DFT (r2SCAN) run on Ta₂NbC₂Sb (space group P6₃/mmc) finished: volume = 14.1 Å³ per atom
DFT (r2SCAN) run on Pb₂ZnSi₂O₇ (space group P4₂/mnm) finished: volume = 14.3 Å³ per atom
r2SCAN+rVV10 run on AlIrCl6 (space group C2/c) finished: volume = 26.2 Å³ per atom
r2SCAN+rVV10 run on Sc5Te8 (space group C2/m) finished: volume = 30.1 Å³ per atom